Calculations on CuInS4Zn2 in I-4, tetragonal with DFT (r2SCAN) yield an electronic contribution to the dielectric constant from r2SCAN of 6.48. Calculations on Zn12W11O44(SO4) in C2 with r²SCANh yield a theoretical band gap with SOC of 4.16 eV, a density ρ of 7.62 g cm⁻³ and a signed distance to the hull of all other phases (positive above) of 28 meV per atom. Calculations on a (110) slab of C5NbZr4 in I4/mmm, tetragonal with DFT (r2SCAN) yield a surface energy of 1.6 J m⁻². With RPA on RPBE's orbitals, for r²SCAN's lowest face, we obtain for O2ScY in R-3m, rhombohedral a surface energy γ (RPA) of 1.00 J m⁻². Calculations on PtSb15Si16Te48 in P1 with r²SCAN+rVV10 yield a modulus of rigidity of 14 GPa and an elastic modulus of 35 GPa. Calculations on CsSc3Te4 in P63/mmc, hexagonal with DFT (r2SCAN) yield a ΔEf of -1.4 eV/atom. Calculations on Pd3Pt2Sb in Cmmm, orthorhombic with DFT (r2SCAN) yield a ΔEf of -0.3 eV/atom. With DFT (r2SCAN), we obtain for Sc4AgIn3 in P4/mmm (remark: the magnetic order is undecided) a maximum local magnetic moment of 0.35 μ_B, a saturation magnetization of 0.00 T and an absolute value of the spin polarization at EF of 0.00 %. Calculations on a (01-18) slab of AsGaSZn in R3m, rhombohedral with r²SCAN+rVV10 yield a surface energy of 0.8 J m⁻². Calculations on a neutral Sr vacancy in SrPdTl2 in Cmcm with DFT (r2SCAN) yield a vacancy-induced change in total magnetic moment of 0.00 μ_B. Calculations on ordered Mg0.5Hg0.25Cd0.25Se in I-42m, tetragonal with r²SCAN+rVV10, without spin-orbit coupling, at 300 K yield an electron effective mass for density of states calculations of 0.15 mₑ and a hole density-of-states effective mass of 1.77 mₑ. Calculations on Cs2K7 in R-3m, rhombohedral with DFT (r2SCAN) yield a net magnetic moment μ of 0.0 Bohr magnetons per atom. With DFT (r2SCAN), we obtain for ordered Sr0.5Ca0.5Cu in Pmma, orthorhombic a net magnetic moment μ of 0.0 Bohr magnetons per atom. Calculations on Al3Fe2 in Cm, monoclinic (non-spin-polarized) with DFT (r2SCAN) yield a density ρ of 5.28 g cm⁻³, a cohesion energy of 4.17 eV/atom and a density of states at the Fermi energy of 0.43 per eV per atom. With DFT (r2SCAN), we obtain for ORu36 in P-3m1, trigonal (non-spin-polarized) a mean atomic volume of 13 Å³/atom. Calculations on BP15Pd48 in Cm, monoclinic with DFT (PBEsol) yield a bulk modulus B of 180 GPa. With DFT (r2SCAN), we obtain for the (001) surface of HfTaVN in P4/nmm a surface energy of 1.8 J m⁻². With r²SCAN+rVV10, we obtain for Hf3Lu4O12 in P-1, triclinic a ΔEf of -3.9 eV/atom. With hybrid DFT (HSE06), we obtain for AsGePZn in Cc, monoclinic a theoretical direct band gap of 1.68 eV and a theoretical band gap with SOC of 1.56 eV. With HSEsol, we obtain for Cl5Tl3Zn in I4/mcm, tetragonal a net magnetic moment μ of 0.0 Bohr magnetons per atom. Calculations on a N_i center in ordered Ge0.25Si0.75O2 in P3221, trigonal with r²SCAN, against HSE06's band edges yield a donor level below the CBM of 4.82 eV, an acceptor CTL w.r.t. VBM of 4.30 eV and a trap depth of the deepest defect level, relative to the nearest band edge of 2.67 eV. Calculations on AlIrO4 in P21/c, monoclinic with DFT (r2SCAN) yield a net magnetic moment μ of 0.0 Bohr magnetons per atom. With r²SCAN+rVV10, we obtain for Bi4Cu3La3 in I-43d, cubic a density ρ of 9.52 g cm⁻³, a signed distance to the hull of all other phases (positive above) of 8 meV per atom and a cohesion energy of 4.31 eV/atom. Calculations on chalcopyrite copper aluminum diselenide in I-42d, tetragonal with an optimally tuned hybrid (PBE-based) yield a SR exact-exchange weight from optimal tuning of 27.2 % and a Wannier spread Ω of the orbital used for tuning of 3.24 Å². With DFT (r2SCAN), we obtain for Co3Fe3Si2 in Pmmm, orthorhombic a modulus of rigidity of 120 GPa and an elastic modulus of 306 GPa. With DFT (r2SCAN), we obtain for a (110) slab of AlCu4 in P213, cubic a work function φ of 4.7 eV. Calculations on La7O48RhSb8Ti8 in P312, trigonal with r²SCANh yield a ΔEf of -2.7 eV/atom. With r²SCAN+rVV10, we obtain for CuGa3As2Te2 in C2 a modulus of rigidity of 35 GPa and an elastic modulus of 89 GPa. With r²SCAN+rVV10, we obtain for the (118) surface of SrZnBi2 in I4/mmm a work function φ of 3.5 eV. Calculations on Fe64NiSi63 in Pm-3m with DFT (PBEsol) yield a ΔEf of -0.6 eV/atom. When PdPS (Pbcn) is measured, the optical gap is 1.38 eV (single crystal, 298 K, optical transmission), the band gap is 1.4 eV (single crystal, 300 to 450 K, thermal gap, twice the activation energy, resistivity vs temperature) and the density is 5.23 g/cm³ (single crystal, from lattice constants, X-ray diffraction). Calculations on palladium phosphide sulfide in Pbcn, orthorhombic with HSE06+D3 yield a theoretical direct band gap of 1.97 eV, a theoretical band gap with SOC of 1.75 eV, a density ρ of 5.44 g cm⁻³ and a signed distance to the hull of all other phases (positive above) of -67 meV per atom. Calculations on Zr3Ir2Zn in Pmma with DFT (r2SCAN) yield a particle elongation (Gibbs–Wulff construction) of 1.14, a flatness of the equilibrium crystal shape of 1, a Wulff area ratio A_{hkl}/A_total for the dominant form of 50 %, a Wulff-shape surface energy Σγ_hkl A_hkl/ΣA_hkl of 1.709 J m⁻², a formation energy of a 5 nm nanoparticle of -0.477 eV/atom and a Wulff shape sphericity Ψ of 0.93.